Simulation summary

Formula, Space group, Case, Method, Calculated band gap [eV]
rhombohedral AlZn₂PdY₄, No. 166, "(101̄0) surface, 4.3 Å thin film", HSE06, 0.00